Calculated properties

Task: estimate the HSE06 result for a Na atom occupying a La lattice site in hexagonal lanthana (P-3m1, trigonal) (remark: this charge state isn't settled).
Answer: distance from the Na atom to its nearest neighbour, O (charge +1) 2.21 Å, displacement of the Na atom from the lattice site (charge +1) 0.53 Å, distance from the Na atom to its nearest neighbour, O (charge 0) 2.25 Å, displacement of the Na atom from the lattice site (charge 0) 0.36 Å, distance from the Na atom to its nearest neighbour, O (charge -2) 2.33 Å and displacement of the Na atom from the lattice site (charge -2) 0.16 Å

Task: estimate the HSE06 result for a Na interstitial defect in bromellite (beryllia) (remark: this charge state isn't settled).
Answer: distance from the Na atom to its nearest neighbour, O (charge -1) 1.90 Å